{"compound": "hydroxylated α-cristobalite SiO2(101) (single silanols, 4.9 OH/nm²)", "system": "band of the Si-O stretch of OH bonded to Si (mixed with the motion of the slab's own bonds; the lower in wavenumber of 2 such; one mode per cell) at the reacting site before the step O-HfCl3* + H2O2 → O-HfCl2(OOH)* + HCl (earlier: HfCl4 binds at O-H and loses Cl as HCl), computational cell 1.6 nm² in area", "method": "PBEsol", "remark": "not checked against measurements", "IR intensity per cell with the field normal to the surface [km/mol]": 27}